DFT results

[r2SCAN meta-GGA] trigonal Mo2Se5Ta2Te3 (P3m1), point defect Ta_Mo[0] (next to 6 Se), simulation box of 36 atoms (remark: doubtful): total spin magnetic moment of the cell = 4.785 μ_B
[HSEsol] monoclinic BBrCl4Sc4(010) slab (C2/m), 7.1 Å thick layer (remark: doubtful): electron affinity (EA) = 2.39 eV
[GGA-PBEsol] rhombohedral Al4Co2IrNi (R-3m), point defect Ge_Al (next to 6 Al, 4 Co, 3 Ir and 1 Ni), 1/16 substitution: density of electronic states g(E) within roughly 0.4 eV on either side of the Fermi level = 0.481 states/eV per atom, spin polarisation near the Fermi level = -7.50 %, total spin magnetic moment of the cell = 4.923 μ_B, highest spin moment of any atom = 0.482 μ_B
[PBEsol+D3] GaP (R-3m), (0001) surface, 6.4 Å film: electron affinity (EA) = 3.04 eV [expt.: GaP (F-43m): electron affinity = 4 eV (300 K)]
[HSE06 hybrid DFT] tetragonal Hf4ScZn5(101) slab (P4/mmm), 9.6 Å thick layer: work function Φ = 3.79 eV
[GGA-PBEsol] FeB-type HfSi (Pnma), (001) surface, 10.4 Å film: surface energy γ = 2.58 J/m^2
[HSEsol] tetragonal Cr5V4 (I4/mmm): theoretical band gap = 0.00 eV
[GGA-PBEsol] orthorhombic Cu3PtZn4 (Pmma), point defect Zn_Pt[0], pure-element reservoirs, 32-atom supercell: E_f = 1.08 eV
[r2SCAN+rVV10] monoclinic PdTe5 (P2/m), point defect Pb_Pd, 1/4 substitution (remark: doubtful: it includes the strain energy of another functional's geometry): substitution energy E_sub = 0.91 eV
[r2SCAN meta-GGA] tetragonal Nb4Si3 (I4/mmm): density of electronic states g(E) within roughly 0.4 eV on either side of the Fermi level = 0.507 states/eV per atom
[r2SCAN meta-GGA] α-AgGaO2 (R-3m), Li substituting for Ag, 1 in 7: cell parameter a = 2.985 Å, cell parameter along the c axis = 18.40 Å, average bond length at the dopant site (2 nearest neighbors) = 1.961 Å, relative change in mean atomic volume = -1.169 %
[GGA-PBEsol] K2PbZrSe4 (P2/m), Sr substituting for K (site 1 of 2), 1 in 8: substitution energy E_sub = -0.65 eV
[r2SCAN+D3(BJ)-ATM] In3AlSb4 (Amm2), neutral In vacancy (site 2 of 2), 32-atom cell: theoretical largest gap near EF = 0.443 eV, theoretical highest occupied to lowest unoccupied eigenvalue gap = 0.000 eV
[r2SCAN meta-GGA] orthorhombic InN4ScY2 (Pmm2): theoretical largest gap near EF = 0.986 eV, theoretical highest occupied to lowest unoccupied eigenvalue gap = 0.986 eV
[HSE06+D3] monoclinic SSiTe (P21/c): volume per atom = 30.4 Å³/atom
[SevenNet-l3i5 (machine-learned potential)] monoclinic MnSb4Se7 (C2/m), point defect Cu_i[0], pure-element reservoirs, 36-atom supercell (remark: not the ground state): E_f = 0.16 eV
[HSE06 hybrid DFT] Y4SeS3Te2 (C2): crystal density = 4.256 g/cc, average distance from each atom to its closest neighbor = 2.790 Å, cell parameter a = 6.856 Å, b = 13.48 Å, cell parameter along the c axis = 6.856 Å, lattice angle β of the conventional cell = 104.5 deg
[r2SCAN meta-GGA] SrMgAu2Ge2 (C2/m), Li substituting for Au, 1 in 8 (remark: doubtful): substitution energy E_sub = 0.31 eV
[r2SCAN meta-GGA] Ti4In9Hg (Pm), close pair (remark: doubtful: the average over energy may be far from the value at the Fermi level itself, and can even change the other way): density of electronic states g(E) within roughly 0.4 eV on either side of the Fermi level = 0.671 states/eV per atom
[r2SCAN meta-GGA] tetragonal F3KLi2 (I4/mmm) (remark: doubtful): mh* (harmonic average over directions) = 2.124 m0
[r2SCAN+SOC] trigonal CGaHfTa(11-20) slab (P-3m1), 7.9 Å thick layer (remark: doubtful: it includes the strain energy of another functional's geometry): surface energy γ = 2.54 J/m^2
[GGA-PBEsol] orthorhombic Co3Si(010) slab (Cmcm), 3.7 Å thick layer: density of electronic states g(E) within roughly 0.2 eV on either side of the Fermi level = 1.578 states/eV per atom, spin polarisation near the Fermi level = -62.49 %, highest spin moment of any atom = 1.831 μ_B
[GGA-PBEsol] tetragonal HfRu3Sc2 (P4/mmm): compression modulus = 174 GPa
[r2SCAN+D3(BJ)] trigonal HfS2Se2Sn (P-3m1), point defect Ga_Sn, 1/4 substitution: substitution energy E_sub = 0.74 eV